Simulation summary

[GGA-PBEsol] Lu2IrPd [Fm-3m]: ρ(300 K) = 5.9 μΩ·cm
[r²SCAN] CaRu2As2 [I4/mmm]: ρ(300 K) = 22.3 μΩ·cm